DFT results

| Compound | Symmetry | Case | Method | Lowest q = 0 optical phonon frequency ν_opt (minus sign if imaginary) [cm^-1] |
|---|---|---|---|---|
| Sn₄Si₃C | P3m1 | (0001) plane strained biaxially by +0.75% | r2SCAN | 47.12 |
| CaPbSe₂ | R3̄m | - | PBEsol | 64.89 |
| Pd₄Ni | I4/mmm | - | r2SCAN | 71.24 |
| NbAu5 | Cmmm | - | PBEsol | 61.63 |
| Rb₂AgInF₆ | Fm3̄m | - | PBEsol | -67.87 |
| HfTi₂GeO₈ | Cmmm | - | PBEsol | -26.57 |
| CrRh₄ | I4/mmm | - | MACE-MPA-0 (machine-learned potential) | 105.4 |
| WMo3N4 | P3m1 | - | HSE06 | 53.37 |
| GeSi10C | P3m1 | -0.75% biaxial strain in the (11-20) plane | MACE-MPA-0 (machine-learned potential) | 57.89 |
| LiF | I4/mmm | - | vdW-DF2 | 164.9 |
| CaPtCu₄ | P6̄m2 | - | PET-OMAD-S (machine-learned potential) | 90.11 |
| Nb₅Cr | Cmmm | - | PET-OMat-S (machine-learned potential) | 118.3 |